Computed values

Formula, Symmetry, Functional, Result
Ca3Pt4Sn4, I-43m, r2SCAN, unscreened plasma energy of the conduction electrons 3.19 eV; energy of the lowest-lying plasmon 11.77 eV; solar absorptance αs (opaque) 47 %; daylight transmission at 10 nm thickness 29 %; ⟨ε2^inter⟩ (800–2500 nm) 23
LaMgIr4, F-43m, r2SCAN, unscreened plasma energy of the conduction electrons 3.20 eV; energy of the lowest-lying plasmon 13.19 eV; plasmonic FOM (−Re ε/Im ε) at 633 nm 0.35; solar absorptance αs (opaque) 33 %; daylight transmission at 10 nm thickness 16 %; ⟨ε2^inter⟩ (800–2500 nm) 63
Sr2CaAu2, P4/mbm, r2SCAN, unscreened plasma energy of the conduction electrons 2.95 eV; energy of the lowest-lying plasmon 8.09 eV; plasmonic FOM (−Re ε/Im ε) at 633 nm 1.0; solar absorptance αs (opaque) 34 %; daylight transmission at 10 nm thickness 48 %; spectral width of the indefinite-permittivity range 0.00 eV
Ni2InGe, P2_1/m, r2SCAN, unscreened plasma energy of the conduction electrons 6.14 eV; lowest principal unscreened plasma frequency 4.96 eV; energy of the lowest-lying plasmon 14.54 eV; plasmonic FOM (−Re ε/Im ε) at 633 nm 0.40; solar absorptance αs (opaque) 37 %; daylight transmission at 10 nm thickness 32 %
IrGaAl, Pnma, r2SCAN, unscreened plasma energy of the conduction electrons 4.64 eV; lowest principal unscreened plasma frequency 2.83 eV; energy of the lowest-lying plasmon 19.86 eV; solar absorptance αs (opaque) 54 %; daylight transmission at 10 nm thickness 31 %; spectral width of the indefinite-permittivity range 0.55 eV
ZnGa9Al2, P4/mmm, r2SCAN, unscreened plasma energy of the conduction electrons 11.37 eV; lowest principal unscreened plasma frequency 11.03 eV; energy of the lowest-lying plasmon 13.93 eV; plasmonic FOM (−Re ε/Im ε) at 633 nm 2.8; solar absorptance αs (opaque) 6 %; daylight transmission at 10 nm thickness 9 %
La2Pd5Ga3, Ibam, r2SCAN, unscreened plasma energy of the conduction electrons 3.14 eV; lowest principal unscreened plasma frequency 2.55 eV; energy of the lowest-lying plasmon 12.01 eV; plasmonic FOM (−Re ε/Im ε) at 633 nm 0.27; solar absorptance αs (opaque) 39 %; daylight transmission at 10 nm thickness 30 %
Y3MgNi8, R3m, r2SCAN, unscreened plasma energy of the conduction electrons 2.79 eV; lowest principal unscreened plasma frequency 2.72 eV; energy of the lowest-lying plasmon 11.68 eV; plasmonic FOM (−Re ε/Im ε) at 633 nm 0.32; solar absorptance αs (opaque) 38 %; daylight transmission at 10 nm thickness 25 %
Mg3RhAl3Si2, P-62m, r2SCAN, unscreened plasma energy of the conduction electrons 5.34 eV; lowest principal unscreened plasma frequency 5.19 eV; energy of the lowest-lying plasmon 16.06 eV; solar absorptance αs (opaque) 43 %; daylight transmission at 10 nm thickness 21 %; spectral width of the indefinite-permittivity range 0.00 eV
Mg5InBi4, C2/m, r²SCAN+rVV10, unscreened plasma energy of the conduction electrons 2.59 eV; lowest principal unscreened plasma frequency 1.00 eV; energy of the lowest-lying plasmon 12.47 eV; solar absorptance αs (opaque) 52 %; daylight transmission at 10 nm thickness 17 %; spectral width of the indefinite-permittivity range 0.41 eV
InTi4N3, P63/mmc, r2SCAN, unscreened plasma energy of the conduction electrons 1.70 eV; lowest principal unscreened plasma frequency 1.61 eV; energy of the lowest-lying plasmon 13.08 eV; plasmonic FOM (−Re ε/Im ε) at 633 nm 0.32; solar absorptance αs (opaque) 39 %; daylight transmission at 10 nm thickness 24 %
Cr3N2, I4/mmm, r2SCAN, unscreened plasma energy of the conduction electrons 2.19 eV; lowest principal unscreened plasma frequency 1.44 eV; energy of the lowest-lying plasmon 11.65 eV; solar absorptance αs (opaque) 51 %; daylight transmission at 10 nm thickness 25 %; spectral width of the indefinite-permittivity range 0.00 eV
Ga3Sn5, Cmmm, r2SCAN, unscreened plasma energy of the conduction electrons 10.07 eV; lowest principal unscreened plasma frequency 9.77 eV; energy of the lowest-lying plasmon 13.39 eV; plasmonic FOM (−Re ε/Im ε) at 633 nm 1.2; solar absorptance αs (opaque) 12 %; daylight transmission at 10 nm thickness 9 %
BaAg9Zn3, C2/m, r2SCAN, unscreened plasma energy of the conduction electrons 5.31 eV; lowest principal unscreened plasma frequency 5.10 eV; energy of the lowest-lying plasmon 7.45 eV; plasmonic FOM (−Re ε/Im ε) at 633 nm 1.6; solar absorptance αs (opaque) 22 %; daylight transmission at 10 nm thickness 35 %
Cu2Ge, I4/mmm, r2SCAN, unscreened plasma energy of the conduction electrons 8.41 eV; lowest principal unscreened plasma frequency 6.93 eV; plasmonic FOM (−Re ε/Im ε) at 633 nm 0.66; solar absorptance αs (opaque) 27 %; daylight transmission at 10 nm thickness 27 %; ⟨ε2^inter⟩ (800–2500 nm) 26
BaPtZnGe2, I-4m2, r2SCAN, unscreened plasma energy of the conduction electrons 4.52 eV; lowest principal unscreened plasma frequency 4.10 eV; energy of the lowest-lying plasmon 12.52 eV; solar absorptance αs (opaque) 46 %; daylight transmission at 10 nm thickness 23 %; spectral width of the indefinite-permittivity range 0.00 eV
YV2Co2, I4/mmm, r2SCAN, unscreened plasma energy of the conduction electrons 4.33 eV; lowest principal unscreened plasma frequency 3.97 eV; energy of the lowest-lying plasmon 15.56 eV; solar absorptance αs (opaque) 44 %; daylight transmission at 10 nm thickness 19 %; spectral width of the indefinite-permittivity range 0.00 eV
La2ScRh4Si3, P-4m2, r2SCAN, unscreened plasma energy of the conduction electrons 3.41 eV; lowest principal unscreened plasma frequency 2.90 eV; energy of the lowest-lying plasmon 15.24 eV; solar absorptance αs (opaque) 48 %; daylight transmission at 10 nm thickness 28 %; spectral width of the indefinite-permittivity range 0.00 eV
Ta3PtN, P2_1/m, r2SCAN, unscreened plasma energy of the conduction electrons 3.50 eV; lowest principal unscreened plasma frequency 2.44 eV; energy of the lowest-lying plasmon 22.34 eV; solar absorptance αs (opaque) 44 %; daylight transmission at 10 nm thickness 23 %; spectral width of the indefinite-permittivity range 0.00 eV
Ca2NiCu3Ga4, P-4m2, r2SCAN, unscreened plasma energy of the conduction electrons 5.73 eV; lowest principal unscreened plasma frequency 4.22 eV; energy of the lowest-lying plasmon 13.29 eV; plasmonic FOM (−Re ε/Im ε) at 633 nm 0.89; solar absorptance αs (opaque) 27 %; daylight transmission at 10 nm thickness 31 %
MgHfPt2, Cmcm, r2SCAN, unscreened plasma energy of the conduction electrons 5.81 eV; lowest principal unscreened plasma frequency 5.71 eV; energy of the lowest-lying plasmon 13.24 eV; plasmonic FOM (−Re ε/Im ε) at 633 nm 1.0; solar absorptance αs (opaque) 34 %; daylight transmission at 10 nm thickness 47 %
full-Heusler Co2CrGe, -, r2SCAN, unscreened plasma energy of the conduction electrons 3.32 eV; energy of the lowest-lying plasmon 18.27 eV; solar absorptance αs (opaque) 50 %; daylight transmission at 10 nm thickness 18 %; ⟨ε2^inter⟩ (800–2500 nm) 18
La5MgIn6, Immm, r2SCAN, unscreened plasma energy of the conduction electrons 2.83 eV; lowest principal unscreened plasma frequency 2.32 eV; energy of the lowest-lying plasmon 11.45 eV; plasmonic FOM (−Re ε/Im ε) at 633 nm 0.13; solar absorptance αs (opaque) 39 %; daylight transmission at 10 nm thickness 19 %
ScRhPdPt, Pmmm, r2SCAN, unscreened plasma energy of the conduction electrons 5.40 eV; lowest principal unscreened plasma frequency 5.12 eV; energy of the lowest-lying plasmon 9.42 eV; solar absorptance αs (opaque) 39 %; daylight transmission at 10 nm thickness 18 %; spectral width of the indefinite-permittivity range 0.00 eV